DFT results

Formula & Space group & System & Method & Remark & Result & lab value \\
\hline
H3GaNF3 & #5 & phosphorus replacing nitrogen (PN), 1 in every 6 substituted & HSE06 hybrid DFT & - & a 5.473 angstrom; cell length b 10.36 angstrom; unit-cell edge length c 5.488 angstrom; average of the 3 shortest interatomic distances from the doping site 1.394 angstrom; lattice volume change on a per-atom basis 4.757 % & - \\
MnFe2Pt & #139 & aluminum replacing iron (AlFe), 1 in every 18 substituted & DFT (PBEsol) & not the ground state & a 3.595 angstrom; unit-cell edge length c 7.913 angstrom; average of the 12 shortest interatomic distances from the doping site 2.642 angstrom; lattice volume change on a per-atom basis 0.196 % & - \\
TiAl3N4 & #139 & lead replacing titanium (PbTi), doped with 20% lead & r2SCAN meta-GGA & - & a 4.190 angstrom; unit-cell edge length c 8.311 angstrom; average of the 6 shortest interatomic distances from the doping site 2.306 angstrom; lattice volume change on a per-atom basis 5.203 % & - \\
HfNb2Mo3 & #123 & - & r2SCAN meta-GGA & - & a 3.236 angstrom; unit-cell edge length c 9.824 angstrom & - \\
La3Sn4Bi & I4/mcm & - & r2SCAN meta-GGA & - & a 8.780 angstrom; unit-cell edge length c 12.66 angstrom & - \\
InGa2As3 & #25 & - & r2SCAN meta-GGA & - & a 4.104 angstrom; cell length b 12.34 angstrom; unit-cell edge length c 5.819 angstrom & - \\
Ca2GeS4 & Ama2 & Al substituting for Ge, 1 in 4 & r2SCAN meta-GGA & - & a 9.475 angstrom; cell length b 9.892 angstrom; unit-cell edge length c 6.915 angstrom; average of the 4 shortest interatomic distances from the doping site 2.252 angstrom; lattice volume change on a per-atom basis -0.518 % & - \\
Cs2GeCl3Br & #42 & - & HSE06 hybrid DFT & - & a 7.522 angstrom; cell length b 7.521 angstrom; unit-cell edge length c 17.84 angstrom; volumetric mass density 3.453 g/cc; average nearest-neighbor distance 2.946 angstrom; mean separation ⟨d⟩ between cesium and its 9 closest neighbors 3.703 angstrom & - \\
Mn3Ni & #69 & - & DFT (PBEsol) & doubtful & a 4.949 angstrom; cell length b 4.950 angstrom; unit-cell edge length c 13.84 angstrom & - \\
Ba3MoO6 & #148 & - & r2SCAN meta-GGA & - & a 10.30 angstrom; unit-cell edge length c 12.00 angstrom; volumetric mass density 5.452 g/cc; average nearest-neighbor distance 2.149 angstrom; mean separation ⟨d⟩ between molybdenum and its 6 closest neighbors 1.943 angstrom & - \\
rocksalt lead telluride & #225 & - & r2SCAN meta-GGA & - & a 6.534 angstrom & a = 6.46 Å (cubic, 298 K) \\
ordered VSnS2.5Se1.5 & #6 & lead replacing tin (Pb_Sn) (next to 3 S and 3 Se), 1 in every 4 substituted & r2SCAN+D3(BJ) & - & a 6.445 angstrom; cell length b 3.534 angstrom; unit-cell edge length c 11.53 angstrom; average of the 6 shortest interatomic distances from the doping site 2.734 angstrom; lattice volume change on a per-atom basis 1.302 % & - \\
Ba2TlNbO6 & #87 & mercury replacing thallium (HgTl), 1 in every 4 substituted & r2SCAN meta-GGA & - & a 5.908 angstrom; unit-cell edge length c 8.573 angstrom; average of the 6 shortest interatomic distances from the doping site 2.267 angstrom; lattice volume change on a per-atom basis 0.051 % & - \\
ZrMnRhGe & F-43m & - & HSE06 hybrid DFT & - & a 6.155 angstrom; volumetric mass density 9.162 g/cc; average nearest-neighbor distance 2.665 angstrom; mean separation ⟨d⟩ between zirconium and its 8 closest neighbors 2.665 angstrom & - \\
HfCuSi2 & - & slab cut parallel to the (100) plane, slab thickness of about 7 Å & DFT (PBEsol) & - & a 3.655 angstrom; cell length b 8.851 angstrom; average nearest-neighbor distance 2.445 angstrom; distance between the outermost atomic planes 5.705 angstrom & - \\
LaTaN2O & #26 & - & r2SCAN meta-GGA & - & a 8.152 angstrom; cell length b 5.702 angstrom; unit-cell edge length c 5.735 angstrom & - \\
Cr3Si (trichromium silicide) & #223 & silver replacing chromium (AgCr), 1 in every 24 substituted & r2SCAN meta-GGA & - & a 4.510 angstrom; average of the 14 shortest interatomic distances from the doping site 2.675 angstrom; lattice volume change on a per-atom basis 2.000 % & - \\
Co2Pt & Pnma & - & r2SCAN meta-GGA & - & a 5.187 angstrom; cell length b 3.744 angstrom; unit-cell edge length c 7.737 angstrom; volumetric mass density 13.84 g/cc; average nearest-neighbor distance 2.503 angstrom; closest atom–atom distance 2.492 angstrom & - \\
Y3CuGeSe7 & #173 & manganese replacing copper (MnCu), 1 in every 4 substituted & r2SCAN meta-GGA & - & a 10.16 angstrom; unit-cell edge length c 6.382 angstrom; average of the 3 shortest interatomic distances from the doping site 2.512 angstrom; lattice volume change on a per-atom basis 1.112 % & - \\
TiRhCuAl & #216 & - & r2SCAN meta-GGA & - & a 6.046 angstrom & - \\
Cu2HgSnSe2Te2 & #42 & - & r2SCAN meta-GGA & - & a 8.574 angstrom; cell length b 8.604 angstrom; unit-cell edge length c 11.90 angstrom & - \\
Ca3ScAu4 & #123 & zinc replacing gold (ZnAu) (14-fold site), 1 in every 16 substituted & r2SCAN meta-GGA & doubtful: the k-mesh, or the interpolation on it, may be too coarse & a 3.536 angstrom; unit-cell edge length c 14.31 angstrom & - \\
Ti2Sn3Se10 & #2 & germanium replacing tin (GeSn) (site 2 of 2), 1 in every 6 substituted & rVV10 & - & a 3.754 angstrom; cell length b 9.031 angstrom; unit-cell edge length c 11.86 angstrom; average of the 6 shortest interatomic distances from the doping site 2.714 angstrom; lattice volume change on a per-atom basis -1.327 % & - \\
Au5InGe & #123 & silicon replacing indium (SiIn), 1 in every 4 substituted & r2SCAN meta-GGA & - & a 4.456 angstrom; unit-cell edge length c 6.615 angstrom; average of the 12 shortest interatomic distances from the doping site 2.916 angstrom; lattice volume change on a per-atom basis -0.232 % & - \\